Computed values

Task: estimate the r2SCAN result for Bi5Ir2O12 (C2/m).
Answer: max. atomic moment 0.25 Bohr magnetons, saturation magnetisation μ_0M_s 0.00 T, absolute value of the spin polarization at EF 0.00 % and energy by which FM order is favored over the best competing order -6 meV per magnetic atom

Q: What does r2SCAN+DMFT at 600 K with a fixed double counting, paramagnetic give for η-Ti4Cu2O (double counting: fixed, kelvin: 600)?
A: The energy gap from paramagnetic DMFT is 0.0 eV, the m*/m_band (DMFT) is 1.47 and the maximum single-axis long-lived local moment of the paramagnetic phase from DMFT is 0.37 Bohr magnetons.

Q: What does r2SCAN give for CaLaCoNbO6 (P21)?
A: The bulk elastic modulus is 158 GPa.

Task: estimate the r2SCAN+rVV10 result for CsS4 (Pbcm).
Answer: total magnetic moment per atom 0.00 μ_B/atom

Task: estimate the r2SCAN result for Sr2CuZn3 (Imm2).
Answer: ΔEf -0.19 eV/atom

Task: estimate the r2SCAN result for Li2La2Co15 (R-3m).
Answer: bulk elastic modulus 124 GPa

Task: estimate the r2SCAN result for Ba3IrO5 (Immm).
Answer: cell volume per atom 16.7 Å³/atom

Q: What does r2SCAN+rVV10 give for OsPS (P21/c)?
A: The modulus of rigidity (G) is 147 GPa and the elastic modulus is 358 GPa.